solid C8H20Sb2 (SMILES C[CH2][Sb]([CH2]C)[Sb]([CH2]C)[CH2]C), molecular solid, P-1, 2 f.u. per primitive cell by rev-vdW-DF2 (remark: the crystal's bond lengths may be wrong, to judge by measurements) => mean Sb-Sb bond length 3.035 Å, mean r(Sb–C) 2.214 angstrom, minimum intermolecular Sb–Sb distance 3.16 angstrom, minimum intermolecular Sb–C distance 3.77 angstrom, minimum intermolecular Sb–H distance 3.23 angstrom